| Compound | Symmetry | System | experiment | Theory | Remark | Result |
|---|---|---|---|---|---|---|
| Ag₂As₂S₃Te₃ | Cm, monoclinic | - | - | MACE-MPA-0 (machine-learned potential) | without LO-TO splitting | highest optical phonon frequency at Γ 355 cm⁻¹ |
| WCrO₄ | Cmmm, orthorhombic | - | - | RPBE | doubtful | density of states within about 0.4 eV of the Fermi energy 0.182 states/eV per atom |
| gallium phosphide (GaP) | - | with the lattice vectors of AlP | unstrained GaP (F-43m): smallest direct gap 2.78 eV (298 K, at zone centre) | HSE06@PBE | - | calculated direct band gap 2.603 eV |
| TaNbP2 | Cm | - | - | PW91 | - | density of states within about 0.4 eV of the Fermi energy 0.517 states/eV per atom |
| CuPt-ordered InGaAs₂ | - | (0001) plane strained biaxially by +1.5% | - | PBEsol | - | min. optical phonon freq. at Γ (imag. as negative) 47.78 cm⁻¹ |
| MgZnO₂ | P3m1, trigonal | uniaxial strain ∥ [0001]: -3% | - | rigid-ion Morse (force field) | - | energy relative to the unstrained structure 1.822 meV/atom; longitudinal stress in uniaxial tension (+) or compression (−) -1.358 GPa |
| CrAu₄ | I4/m, tetragonal | uniaxial strain ∥ [100]: +1% | - | PBE | - | atomic volume 17.4 Å3/atom |
| Fe₂CoNiB₂ | Fmm2, orthorhombic | (001) plane strained biaxially by +2.25% | - | RPBE | - | density of states within about 0.2 eV of the Fermi energy 0.961 states/eV per atom; spin polarisation near the Fermi level -39.33 %; maximum atom-resolved spin moment 1.758 μB |
| SnPbSSe | - | sheet | - | HSE06 | doubtful | calculated direct band gap 1.390 eV |
| CrNbCSi | R3m, rhombohedral | - | - | WC | - | density of states within about 0.2 eV of the Fermi energy 0.946 states/eV per atom; ⟨vF⟩ 2.579 10⁵ m/s; spin polarisation near the Fermi level -7.24 %; maximum atom-resolved spin moment 0.199 μB |
| In₃Ga₅Se₈ | - | freestanding sheet, both in-plane lattice constants changed by +1% | - | HSE06@PBE | - | calculated band gap 2.54 eV |
| Y₂TiO₅ | Cmcm, orthorhombic | - | - | PBEsol | - | directionally averaged hole effective mass (harmonic mean) 1.535 m0 |
| CsKAgLaCl₆ | F4̄3m, cubic | - | - | PET-OMAD-S (machine-learned potential) | - | enthalpy of formation -1.69 eV/atom |
| Pb₄SnSe₅ | I4/mmm, tetragonal | - | - | PBEsol | - | unit-cell parameter a 4.295 Å; c-axis length 30.37 Å; ρ_calc 7.957 g cm⁻³; avg. NN distance rNN 3.016 Å |
| MnCoNi₆ | P4/mmm, tetragonal | - | - | PET-OMat-S (machine-learned potential) | - | atomic volume 11.1 Å3/atom |
| rock-salt InN | Fm-3m | - | - | vdW-DF-C09 | doubtful | density of states within about 0.2 eV of the Fermi energy 0.021 states/eV per atom |
| W₄Se₇Te | Cm, monoclinic | uniaxial strain ∥ [010]: +1.6% | - | GLLB-SC | - | calculated direct band gap 1.539 eV |
| Mg4TeSe3 | P-43m | - | - | HSE06@PBE | - | calculated direct band gap 2.954 eV |
| BaPd₂CSe | P4mm, tetragonal | +2% (100) biaxial strain, out-of-plane dimension fixed | - | PBEsol | - | avg. NN distance rNN 2.469 Å; distance from Ba to its farthest first-shell neighbor 3.405 Å |
| SrPbRu₂O₆ | I4̄2m, tetragonal | (110) plane strained biaxially by -2% | - | PBEsol | - | density of states within about 0.2 eV of the Fermi energy 0.647 states/eV per atom; spin polarisation near the Fermi level -18.16 %; maximum atom-resolved spin moment 0.597 μB; energy relative to the unstrained structure 9.950 meV/atom; average in-plane normal stress (+ tensile, − compressive) -6.114 GPa |
| HfGeO4 | P-421m | - | - | PBE | - | directionally averaged hole effective mass (harmonic mean) 1.954 m0; VRH shear modulus G 110.0 GPa; isotropic Young's modulus in the Voigt–Reuss–Hill (VRH) scheme 279.4 GPa; elastic stiffness constant C11 264.6 GPa; elastic stiffness constant C12 158.6 GPa |
| germanium dioxide (GeO₂) | P2₁3, cubic | - | GeO2 (rutile, P42/mnm): optical gap 5.35 eV (direct-allowed transition) | PBEsol | - | calculated direct band gap 3.346 eV |
| Sr2ScTaO6 | Pmm2 | - | - | PBEsol | - | calculated band gap 1.56 eV |
| ScAuGe | P6₃mc, hexagonal | at 10 GPa | - | TPSS | doubtful | density of states within about 0.2 eV of the Fermi energy 0.218 states/eV per atom |